Mg4ZnSe5 (space group R3m) by HSEsol => low-frequency dielectric constant 7.2
potassium plumbate (space group Cmc21) by r2SCANh => low-frequency dielectric constant 8.3
Mn2V3O8 (manganese vanadium oxide) (space group C2/m) by r2SCAN+U, with HSE06's ε∞ => low-frequency dielectric constant 26.6
MgSiO3 (space group P-1) by r2SCAN meta-GGA => low-frequency dielectric constant 10.4; vs measured: MgSiO3 (enstatite, Pbca): static permittivity = 8 (typical rounded value, at MHz to GHz)
CrN2 (space group P63/mmc) by r2SCAN meta-GGA => low-frequency dielectric constant 24.3
SrLaMnNbO6 (space group Pc) by r2SCAN, with HSE06's ε∞ => low-frequency dielectric constant 32.8
monocalcium aluminate (space group Fd-3m) by r2SCAN meta-GGA => low-frequency dielectric constant 9.5
Ga2Ti2O7 (gallium titanium oxide) (space group P21/c) by r2SCANh => low-frequency dielectric constant 10.2
Zn2SiS4 (space group I-4) by B3LYP => low-frequency dielectric constant 8.4
CaFeO2 (calcium iron oxide) (space group P-421m) by r2SCAN, with HSE06's ε∞ => low-frequency dielectric constant 14.7
Li3Co2GaO6 (space group C2/m) by r2SCAN+U => low-frequency dielectric constant 13.4
indium sulfide (space group I41md) by r2SCAN+rVV10 => low-frequency dielectric constant 7.4; vs measured: In2S3 (β, I41/amd): static permittivity = 13.5 (300 K, n-type)